Simulation summary

HSE06 predicts that cubic NbNi2In in Fm-3m has a frequency of the lowest Γ-point optical mode (negative values denote imaginary frequencies) of 138.6 cm-1. HSE06 gives tetragonal MgSc2Ru in P4/mmm a frequency of the lowest Γ-point optical mode (negative values denote imaginary frequencies) of 144.4 cm-1. PBEsol gives hexagonal NaNbS2 in P-6m2 a frequency of the lowest Γ-point optical mode (negative values denote imaginary frequencies) of 139.7 cm-1, a directionally averaged lattice thermal conductivity κL at 300 K of 14.73 W/mK, a lattice thermal conductivity perpendicular to the c axis at 300 K of 19.69 W/mK, a lattice thermal conductivity κL along c at 300 K of 4.828 W/mK and an average lattice thermal conductivity of the isotopically pure crystal at 300 K of 14.80 W/mK. r2SCAN predicts that trigonal Zr3VP4 in P3m1 has a frequency of the lowest Γ-point optical mode (negative values denote imaginary frequencies) of 111.8 cm-1. r2SCAN+D3(BJ)-ATM gives monoclinic ordered Zr0.5Ti0.5Br4 in P2 a frequency of the lowest Γ-point optical mode (negative values denote imaginary frequencies) of 31.09 cm-1, an average high-frequency dielectric constant of 4.111 and a n_avg (long-wavelength limit, mean over directions) of 2.027. MACE-MPA-0 (machine-learned potential) predicts that Cu2ZnSiS2Se2 in Fmm2 (-1% biaxial strain in the (001) plane) has a frequency of the lowest Γ-point optical mode (negative values denote imaginary frequencies) of 69.45 cm-1. PBEsol gives V5Fe in P4/mmm a frequency of the lowest Γ-point optical mode (negative values denote imaginary frequencies) of 112.6 cm-1. PET-OMat-S (machine-learned potential) gives tetragonal Ti4Al3 in I4/mmm a frequency of the lowest Γ-point optical mode (negative values denote imaginary frequencies) of 75.63 cm-1. HSE06 gives orthorhombic ZnBiP in I2_12_12_1 a frequency of the lowest Γ-point optical mode (negative values denote imaginary frequencies) of 53.21 cm-1. PBEsol gives monoclinic In2AlGaS4 in Cm (+1% biaxial strain in the (010) plane, other dimensions held) a frequency of the lowest Γ-point optical mode (negative values denote imaginary frequencies) of 19.44 cm-1, an average high-frequency dielectric constant of 9.080 and a n_avg (long-wavelength limit, mean over directions) of 3.013. r2SCAN predicts that monoclinic Sr2HgO2Cl2 in C2/m (-0.5% biaxial strain in the (001) plane) has a frequency of the lowest Γ-point optical mode (negative values denote imaginary frequencies) of 39.93 cm-1, an average high-frequency dielectric constant of 3.334 and a n_avg (long-wavelength limit, mean over directions) of 1.826. r2SCAN+D3(BJ) predicts that LiInO2 in I-42d has a frequency of the lowest Γ-point optical mode (negative values denote imaginary frequencies) of 119.3 cm-1, an average high-frequency dielectric constant of 3.720, a n_avg (long-wavelength limit, mean over directions) of 1.929 and an optical anisotropy Δn (ne − no) of 0.039. HSE06+D3(BJ) predicts that monoclinic PtSSe in C2/m has a frequency of the lowest Γ-point optical mode (negative values denote imaginary frequencies) of 104.8 cm-1. AM05 predicts that hexagonal ZnMoN2 in P6_3/mmc has a frequency of the lowest Γ-point optical mode (negative values denote imaginary frequencies) of 68.02 cm-1. r2SCAN predicts that orthorhombic K2VI3F in Immm has a frequency of the lowest Γ-point optical mode (negative values denote imaginary frequencies) of 35.50 cm-1. r2SCAN predicts that monoclinic Sr2In2O2Te3 in C2/m (on the lattice of Sr2Bi2O2Te3) has a frequency of the lowest Γ-point optical mode (negative values denote imaginary frequencies) of -45.63 cm-1. PET-OMat-S (machine-learned potential) predicts that rhombohedral AuBiS2 in R-3m (+0.75% biaxial strain in the (0001) plane) has a frequency of the lowest Γ-point optical mode (negative values denote imaginary frequencies) of 39.32 cm-1. PBEsol gives orthorhombic ordered Zr0.5Ti1.5N in Imma (at 4 GPa) a frequency of the lowest Γ-point optical mode (negative values denote imaginary frequencies) of 66.56 cm-1. r2SCAN predicts that trigonal Na6OSe2 in P-3m1 has a frequency of the lowest Γ-point optical mode (negative values denote imaginary frequencies) of -60.38 cm-1, an average high-frequency dielectric constant of 3.858, a n_avg (long-wavelength limit, mean over directions) of 1.964 and an optical anisotropy Δn (ne − no) of 0.024. PBEsol predicts that triclinic AgBi3Se6 in P-1 has a frequency of the lowest Γ-point optical mode (negative values denote imaginary frequencies) of 16.99 cm-1. r2SCAN gives orthorhombic Si2Ge3C in Imm2 (at 5 GPa) a frequency of the lowest Γ-point optical mode (negative values denote imaginary frequencies) of 98.90 cm-1. r2SCAN gives orthorhombic CdPtSn2O6 in Cmmm (-0.75% uniaxial strain along [001]) a frequency of the lowest Γ-point optical mode (negative values denote imaginary frequencies) of 62.93 cm-1. PET-MAD-S 1.6 (machine-learned potential) predicts that trigonal Zn2Hg2SeTe3 in P3m1 (-2.4% biaxial strain in the (10-10) plane) has a frequency of the lowest Γ-point optical mode (negative values denote imaginary frequencies) of 20.01 cm-1. PBEsol gives trigonal MgZn3Se3Te in P3m1 (+1% biaxial strain in the (11-20) plane) a frequency of the lowest Γ-point optical mode (negative values denote imaginary frequencies) of 37.64 cm-1. PBEsol predicts that rhombohedral BaPd2Sb in R-3m has a frequency of the lowest Γ-point optical mode (negative values denote imaginary frequencies) of 54.03 cm-1, a phonon-limited in-plane resistivity ρab at 300 K of 18.99 μΩ·cm, a ρph(300 K) along c of 569.2 μΩ·cm, an electron-phonon coupling constant λ of 0.462 and a mean free path le of conduction electrons at 300 K of 6.373 nm. r2SCAN predicts that stannite-type copper zinc germanium sulfide has a frequency of the lowest Γ-point optical mode (negative values denote imaginary frequencies) of 82.55 cm-1, a directionally averaged lattice thermal conductivity κL at 300 K of 9.402 W/mK, a lattice thermal conductivity perpendicular to the c axis at 300 K of 9.732 W/mK, a lattice thermal conductivity κL along c at 300 K of 8.743 W/mK and an average lattice thermal conductivity of the isotopically pure crystal at 300 K of 9.516 W/mK. r2SCAN+D3(BJ) gives Bi2STeCl2 in P3m1 a frequency of the lowest Γ-point optical mode (negative values denote imaginary frequencies) of 20.12 cm-1. r2SCAN gives monoclinic KCuH2 in C2/m (+1% uniaxial strain along [001]) a frequency of the lowest Γ-point optical mode (negative values denote imaginary frequencies) of 63.53 cm-1, an average high-frequency dielectric constant of 4.078 and a n_avg (long-wavelength limit, mean over directions) of 2.019. SevenNet-0 (machine-learned potential) predicts that trigonal Ta2Ti4C3 in P3m1 has a frequency of the lowest Γ-point optical mode (negative values denote imaginary frequencies) of 42.89 cm-1. PBEsol predicts that tetragonal PdGaIn4 in P4/mmm has a frequency of the lowest Γ-point optical mode (negative values denote imaginary frequencies) of 64.56 cm-1, a phonon-limited in-plane resistivity ρab at 300 K of 10.79 μΩ·cm, a ρph(300 K) along c of 11.36 μΩ·cm, an electron-phonon coupling constant λ of 0.414 and a mean free path le of conduction electrons at 300 K of 11.98 nm. optB88-vdW gives rocksalt indium nitride in Fm-3m (+6.75% shear strain between [110] and [001]) a frequency of the lowest Γ-point optical mode (negative values denote imaginary frequencies) of 252.9 cm-1. PBEsol gives trigonal rubidium hexachlorotitanate in P-3m1 (on the lattice of Cs2TiCl6) a frequency of the lowest Γ-point optical mode (negative values denote imaginary frequencies) of 31.44 cm-1, an average high-frequency dielectric constant of 3.269, a n_avg (long-wavelength limit, mean over directions) of 1.808 and an optical anisotropy Δn (ne − no) of -0.015.